First-principles data

r2SCAN meta-GGA predicts that the ($\mathrm{Al_{Ga}}$ + $\mathrm{N_{i}}$) complex in hexagonal gallium mononitride (charge +2, C1 symmetry, local vibrational mode: the 6th highest of 8, mostly of atoms other than the defect's N and Al, in a phonon gap) has a mode kinetic energy fraction on N at 1.18 Å from the defect's N of 0.82.
r2SCAN meta-GGA gives the ($\mathrm{Si_{As}}$ + $\mathrm{Va_{As}}$) complex in zinc-blende gallium monoarsenide (charge 0, C1 symmetry, local vibrational mode: the 3rd highest of 3, mainly a stretch of Ga-Si) a fractional contribution of the defect's silicon atom to the kinetic energy of the mode of 0.73, a kinetic energy distribution (KED) fraction for one gallium atom 2.41 Å from the defect's silicon of 0.14, a kinetic energy distribution (KED) fraction for one gallium atom 2.35 Å from the defect's silicon of 0.08 and an angle of the mode eigenvector to a ⟨110⟩ axis at the defect's silicon atom of 17 °.